First-principles data

Crystal & Symmetry & Case & Functional & Remark & Result \\
\hline
Ni$_7$Pd$_3$ & P$\bar{6}$m2 & Ag-on-Ni substitution (site 2 of 4), 14.3% Ag & PBEsol+DMFT & - & largest local d moment surviving at long times in the paramagnet 0.536 μ_B; largest unscreened (instantaneous) d-shell local moment 1.052 μ_B \\
ZnIr$_3$Fe$_2$(101) surface & P4/mmm & 7.8 Å film & PBEsol+DMFT & - & largest local d moment surviving at long times in the paramagnet 2.543 μ_B; largest unscreened (instantaneous) d-shell local moment 2.792 μ_B \\
hR24-WB$_3$ & R$\bar{3}$m & vanadium-on-W substitution, 25% V & PBEsol+DMFT & - & largest local d moment surviving at long times in the paramagnet 0.073 μ_B; largest unscreened (instantaneous) d-shell local moment 1.742 μ_B \\
Ti2SnPtS8 & P3m1 & neutral Ti vacancy (site 2 of 2), 36-atom cell & PBEsol+DMFT & - & largest local d moment surviving at long times in the paramagnet 0.063 μ_B; largest unscreened (instantaneous) d-shell local moment 1.408 μ_B \\
CoFe$_{15}$ & Pm$\bar{3}$m & neutral Fe vacancy (site 4 of 4), 32-atom cell & PBEsol+DMFT & - & largest local d moment surviving at long times in the paramagnet 2.112 μ_B; largest unscreened (instantaneous) d-shell local moment 2.536 μ_B \\
Cr$_2$W$_2$CN$_3$ & P$\bar{6}$m2 & Si-on-C substitution, 1 in 4 & PBEsol+DMFT & - & largest local d moment surviving at long times in the paramagnet 0.406 μ_B; largest unscreened (instantaneous) d-shell local moment 1.998 μ_B \\
CrTi$_3$N$_4$ & R$\bar{3}$m & neutral Cr vacancy, 32-atom cell & PBEsol+DMFT & - & largest local d moment surviving at long times in the paramagnet 1.874 μ_B; largest unscreened (instantaneous) d-shell local moment 2.428 μ_B \\
NiSi$_2$ & Fm$\bar{3}$m & - & PBEsol+DMFT & - & largest local d moment surviving at long times in the paramagnet 0.026 μ_B; largest unscreened (instantaneous) d-shell local moment 0.975 μ_B \\
Nb$_2$TaB$_4$ & Immm & - & PBEsol+DMFT & - & largest local d moment surviving at long times in the paramagnet 0.067 μ_B; largest unscreened (instantaneous) d-shell local moment 1.682 μ_B; effective mass enhancement 1.046 \\
V2Mn3Ru3 & R3m & neutral Mn vacancy (next to 1 Mn, 7 Ru and 6 V), 32-atom cell & PBEsol+DMFT & - & largest local d moment surviving at long times in the paramagnet 3.463 μ_B; largest unscreened (instantaneous) d-shell local moment 3.660 μ_B \\
MnN & I4/mmm & P-on-N substitution, 1 in 16 & PBEsol+DMFT & - & largest local d moment surviving at long times in the paramagnet 3.589 μ_B; largest unscreened (instantaneous) d-shell local moment 3.789 μ_B \\
Ag$_4$V$_3$ & Fmmm & - & PBEsol+DMFT & doubtful: the cells may differ in a second way, such as a distortion that only some of them made, so their differences needn't come from the stated change & largest local d moment surviving at long times in the paramagnet 1.645 μ_B; largest unscreened (instantaneous) d-shell local moment 2.543 μ_B; effective mass enhancement 1.985 \\
tetragonal MoGe$_2$ & - & - & PBEsol+DMFT & - & largest local d moment surviving at long times in the paramagnet 0.067 μ_B; largest unscreened (instantaneous) d-shell local moment 1.712 μ_B \\
InIr$_8$ & I4/mmm & Co-on-Ir substitution (next to 2 In and 10 Ir), 1 in 24 & PBEsol+DMFT & - & largest local d moment surviving at long times in the paramagnet 0.735 μ_B; largest unscreened (instantaneous) d-shell local moment 1.629 μ_B \\
B1 CdS & - & Ru-on-Cd substitution, 1 in 27 & PBEsol+DMFT & - & largest local d moment surviving at long times in the paramagnet 0.020 μ_B; largest unscreened (instantaneous) d-shell local moment 1.149 μ_B \\
ZnTi$_3$ & Pm$\bar{3}$m & - & PBEsol+DMFT & - & largest local d moment surviving at long times in the paramagnet 0.265 μ_B; largest unscreened (instantaneous) d-shell local moment 1.720 μ_B; effective mass enhancement 1.288 \\
Nb$_7$BaO$_9$ & P4/mmm & - & PBEsol+DMFT & - & largest local d moment surviving at long times in the paramagnet 0.106 μ_B; largest unscreened (instantaneous) d-shell local moment 1.580 μ_B \\
NbOI3 & C2 & Br substituting for I (site 3 of 3), 5.56% Br & PBEsol+DMFT & - & largest local d moment surviving at long times in the paramagnet 0.036 μ_B; largest unscreened (instantaneous) d-shell local moment 1.564 μ_B \\
NiAl$_7$Cu$_4$O$_{16}$ & P2/m & far pair & PBEsol+DMFT & - & largest local d moment surviving at long times in the paramagnet 0.945 μ_B; largest unscreened (instantaneous) d-shell local moment 1.388 μ_B \\
Cu$_2$MgO$_4$ & Imma & neutral Cu vacancy (4-fold site), 28-atom cell & PBEsol+DMFT & - & largest local d moment surviving at long times in the paramagnet 0.732 μ_B; largest unscreened (instantaneous) d-shell local moment 0.999 μ_B \\
RuV & - & (110)-oriented slab, about 13 Å thick & PBEsol+DMFT & - & largest local d moment surviving at long times in the paramagnet 0.581 μ_B; largest unscreened (instantaneous) d-shell local moment 2.026 μ_B; effective mass enhancement 1.360 \\
HMnNiO$_3$ & Cmc2$_1$ & - & PBEsol+DMFT & - & largest local d moment surviving at long times in the paramagnet 3.902 μ_B; largest unscreened (instantaneous) d-shell local moment 3.980 μ_B \\
Ta3MoAsP3 & Amm2 & - & PBEsol+DMFT & - & largest local d moment surviving at long times in the paramagnet 0.130 μ_B; largest unscreened (instantaneous) d-shell local moment 1.743 μ_B \\
HfZr2Cr2N5 & C2/m & neutral Zr vacancy, 30-atom cell & PBEsol+DMFT & - & largest local d moment surviving at long times in the paramagnet 2.670 μ_B; largest unscreened (instantaneous) d-shell local moment 2.994 μ_B \\
CoNaF$_3$(100) surface & Pnma & 5.6 Å film & PBEsol+DMFT & not the ground state & largest local d moment surviving at long times in the paramagnet 2.936 μ_B; largest unscreened (instantaneous) d-shell local moment 2.947 μ_B \\
Rh$_4$MoZr$_5$ & P4/mmm & - & PBEsol+DMFT & - & largest local d moment surviving at long times in the paramagnet 0.138 μ_B; largest unscreened (instantaneous) d-shell local moment 1.739 μ_B; effective mass enhancement 1.071 \\
NbZr$_2$Si$_2$ & P4/mbm & W-on-Nb substitution, 1 in 6 & PBEsol+DMFT & - & largest local d moment surviving at long times in the paramagnet 0.101 μ_B; largest unscreened (instantaneous) d-shell local moment 1.745 μ_B \\
LiCa2TcH6 & Fm-3m & Fe substituting for Tc, 1 in 4 & PBEsol+DMFT & - & largest local d moment surviving at long times in the paramagnet 0.803 μ_B; largest unscreened (instantaneous) d-shell local moment 1.425 μ_B \\
epsilon-FeSi & P213 & Zn substituting for Si, 1 in 16 & PBEsol+DMFT & - & largest local d moment surviving at long times in the paramagnet 0.599 μ_B; largest unscreened (instantaneous) d-shell local moment 1.752 μ_B \\
Ni$_4$MgCa$_2$Sb$_3$ & P$\bar{4}$m2 & - & PBEsol+DMFT & - & largest local d moment surviving at long times in the paramagnet 0.088 μ_B; largest unscreened (instantaneous) d-shell local moment 0.936 μ_B \\
AlCu$_3$Ti$_2$ & P6$_3$/mmc & - & PBEsol+DMFT & - & largest local d moment surviving at long times in the paramagnet 0.711 μ_B; largest unscreened (instantaneous) d-shell local moment 1.761 μ_B \\
CoTeS$_2$ & R$\bar{3}$m & P-on-S substitution, 25% P & PBEsol+DMFT & - & largest local d moment surviving at long times in the paramagnet 0.096 μ_B; largest unscreened (instantaneous) d-shell local moment 1.299 μ_B \\